r²SCAN, against HSE06's band edges run on cubic SiN2 (space group Pa-3), Sb incorporated on the Si sublattice finished: donor ionization energy = 3.14 eV, acceptor ionization energy = 3.59 eV, min(ET − EV, EC − ET) for the deepest defect level = 3.14 eV
r²SCAN+rVV10, against HSE06's band edges run on cubic magnesium cadmium sulfide (MgCd3S4) (space group P-43m), Li incorporated on the Mg sublattice finished: donor ionization energy = 2.36 eV, acceptor ionization energy = 0.50 eV, min(ET − EV, EC − ET) for the deepest defect level = 0.50 eV
r²SCAN, against HSE06's band edges run on orthorhombic lead magnesium oxide (Pb2MgO5) (space group Cmcm), Cu incorporated on the Mg sublattice finished: donor ionization energy = 0.10 eV, min(ET − EV, EC − ET) for the deepest defect level = 0.61 eV
r²SCAN, against HSE06's band edges run on Ruddlesden-Popper strontium orthotitanate, La incorporated on the Ti sublattice finished: donor ionization energy = 2.05 eV, acceptor ionization energy = 1.47 eV, min(ET − EV, EC − ET) for the deepest defect level = 1.47 eV
r²SCAN+rVV10, against HSE06's band edges run on β-SnS (space group Cmcm), interstitial F finished: donor ionization energy = 0.17 eV, acceptor ionization energy = 0.39 eV, min(ET − EV, EC − ET) for the deepest defect level = 0.17 eV
r²SCAN, against HSE06's band edges run on cubic calcium tin oxide (Ca6Sn2O) (space group Fm-3m), Zn in an interstitial position finished: donor ionization energy = 0.06 eV, min(ET − EV, EC − ET) for the deepest defect level = 0.22 eV
r²SCAN, against HSE06's band edges run on hexagonal magnesium zinc nitride (Mg8ZnN6) (space group P63/mcm), Ge incorporated on the N sublattice finished: donor ionization energy = 1.25 eV, acceptor ionization energy = 1.39 eV, min(ET − EV, EC − ET) for the deepest defect level = 0.93 eV
r²SCAN, against HSE06's band edges run on rhombohedral calcium magnesium titanium oxide (CaMgTi2O6) (space group R3), F in an interstitial position finished: donor ionization energy = 3.02 eV, acceptor ionization energy = 2.24 eV, min(ET − EV, EC − ET) for the deepest defect level = 2.24 eV
a hydrogen-like model (on r²SCAN's band mass) run on tetragonal silver cadmium tin telluride (Ag2CdSnTe4) (space group I-42m), P in an interstitial position (remark: a hydrogen-like estimate) finished: donor ionization energy = 0.01 eV, min(ET − EV, EC − ET) for the deepest defect level = 0.01 eV
r²SCAN+rVV10, against HSE06's band edges run on Ag3InGa2Se6 (space group I-4), Cr on Ga's site finished: donor ionization energy = 0.78 eV, acceptor ionization energy = 1.16 eV, min(ET − EV, EC − ET) for the deepest defect level = 0.48 eV
r²SCAN, against HSE06's band edges run on monoclinic barium zinc oxide (Ba2ZnO3) (space group C2/c), Co in an interstitial position finished: donor ionization energy = 1.17 eV, acceptor ionization energy = 3.95 eV, min(ET − EV, EC − ET) for the deepest defect level = 1.67 eV
r²SCAN, against HSE06's band edges run on hexagonal gallium nitride, Mn incorporated on the Ga sublattice finished: donor ionization energy = 1.84 eV, acceptor ionization energy = 2.10 eV, min(ET − EV, EC − ET) for the deepest defect level = 1.36 eV